Computed values

| Formula | Case | Theory | Remark | Result |
|---|---|---|---|---|
| CCO* → CO* + C* on Rh(211) | - | rev-vdW-DF2 | not checked against measurements | ΔE_rxn (species adsorbed separately) -0.96 eV |
| bare Ru(0001) surface | reaction [C2H5O]* + HfCp(NMe2)3 → NMe2* + [C2H5O]Hf(C5H5)(NMe2)2 (HfCp(NMe2)3 = (cyclopentadienyl)tris(dimethylamido)hafnium) at a full inhibitor layer of ethanol (bound by EtOH → C2H5O* + ½ H2; 5.7 per nm²), less one molecule per cell,, 1.57 nm² supercell | rev-vdW-DF2//r2SCAN+rVV10 | not checked against measurements | reaction energy from the separated reactants to the adsorbed products -0.20 eV |